The reaction Si-O + H2S → Si-SH + H-O of one molecule with one Si-O bond in carbon-doped oxide (SiCOH) with one CH3 per Si (amorphous Si22C22O33H66 model) (at one 1.61 Å bond picked as typical, with the attacked Si bonded to 3 O and 1 C, and the leaving O to 2 Si at an angle of 149° to the bond) was studied in r²SCAN on r²SCAN+rVV10 geometries (remark: barely checked against measurements; the glass is a bond-switching model; probably about 0.2 eV too low, to judge by coupled cluster on molecules; a higher saddle may lie on the way), where its transition state energy ETS (referenced to the free gas and pristine glass) equals 2.11 eV and its reaction barrier measured from the molecule's most stable state beside the bond equals 2.29 eV.
The reaction W-O + HBr → W-Br + H-O of one molecule with one W-O bond in WO3 in the amorphous state (lowest found in a search over such bonds) was studied in r²SCAN on r²SCAN+rVV10 geometries (remark: barely checked against measurements; a learned potential made the glass; its cells are open ones, with large voids; probably about 0.2 eV too low, to judge by coupled cluster on molecules; the search is unsure in glasses with a metal; the molecule may have easier ways to react; the attacked bond doesn't fully break), where its transition state energy ETS (referenced to the free gas and pristine glass) equals 0.02 eV.
The etch step (*Ge)2(*GeH)Ge(OH) + HBr(g) → (*Ge)2GeBr(OH) + *GeH2 (HBr breaking the Ge-Ge dimer bond) on (100) face of germanium in the 2×1 reconstruction, with each dimer passivated by one OH and one H and OH confined to one side of the row (at the Ge that starts bonded to O at 1.80, Ge at 2.44, Ge at 2.45 and Ge at 2.51 Å, whose 2.51 Å bond breaks, 1.28 nm² cell) was studied in RPBE//r²SCAN+rVV10 (remark: r2SCAN+rVV10 missed its lab check on barriers; a higher saddle may lie on the way), where its barrier height relative to the separated reactants equals 1.17 eV and its backward barrier equals 1.35 eV.
Within rev-vdW-DF2//r²SCAN+rVV10, the etch step (*Si)2SnCl2 + Cl(g) → (*Si)SnCl3 + *Si• (Cl• breaking the Sn-Si back bond, from the Sn side; once the site has reacted with 1 Cl2; Sn in place of the reacting Si atom) on Si(100)-(2×1) passivated with one Cl per dimer atom (two per dimer) (1.18 nm² cell) (remark: r2SCAN+rVV10 missed its lab check on barriers; a structure isn't fully relaxed; includes the strain of a crowded layer; its electronic state is in doubt; semilocal DFT tends to lower or remove radicals' barriers; without the halogen atom's spin-orbit coupling) is found to have a TS energy relative to separated reactants of -0.54 eV.
The reaction Si-C + H2 → Si-H + H-C of one molecule with one Si-C bond in hydrogenated amorphous silicon carbonitride (SiCN:H) with 21% H (modelled as Si46N32C26H28) (at one 1.96 Å bond picked as typical, with the attacked Si bonded to 3 N and 1 C, and the leaving C to 4 Si at angles of 111°, 122° and 127° to the bond) was studied in rev-vdW-DF2 on r²SCAN+rVV10 geometries (remark: barely checked against measurements; the glass is a bond-switching model; other bonds change too; this glass's gap and easiest reactions may be those of defects; probably about 0.2 eV too low, to judge by coupled cluster on molecules), where its transition state energy ETS (referenced to the free gas and pristine glass) equals 2.55 eV and its reaction barrier measured from the molecule's most stable state beside the bond equals 2.40 eV.
Within r²SCAN+rVV10, the reaction Si-O + NH3 → Si-NH2 + H-O of one molecule with one Si-O bond in Zn2SiO4 in the amorphous state (at one 1.61 Å bond picked as typical, with the attacked Si bonded to 4 O, and the leaving O to 1 Si and 2 Zn at angles of 108° and 143° to the bond) (remark: barely checked against measurements; a learned potential made the glass; other bonds change too; probably about 0.2 eV too low, to judge by coupled cluster on molecules; the search is unsure in glasses with a metal; the attacked bond doesn't fully break) is found to have a transition state energy ETS (referenced to the free gas and pristine glass) of 1.86 eV.